Al(C₂H₅)F(a) → AlF(a) + C₂H₅(a) at the Al-terminated Ni₂Al₃(10-11) surface | RPBE//rev-vdW-DF2 (remark: this method puts whole depositions too far uphill) | reaction energy (each species adsorbed separately) -0.41 eV
the reaction CH2N* → HCN* + H* on Si/Ti-terminated Ti5Si3(0001) | optB88-vdW//rev-vdW-DF2 (remark: not checked against measurements; the program warned about an electronic state) | reaction energy (each species adsorbed separately) -1.59 eV
reaction Ti(CH3)2Cp2* + H* → Ti(CH3)Cp2* + CH4* on Si-terminated TiSi(210) (axes b < c < a) | r2SCAN+rVV10//rev-vdW-DF2 (remark: this method puts whole depositions too far uphill) | reaction energy (each species adsorbed separately) -0.93 eV
the reaction N2H4* + CH3O* → CH3OH* + NH2NH* on Hf/N-terminated HfN(100) | optB88-vdW//rev-vdW-DF2 (remark: not checked against measurements) | reaction energy (each species adsorbed separately) 0.67 eV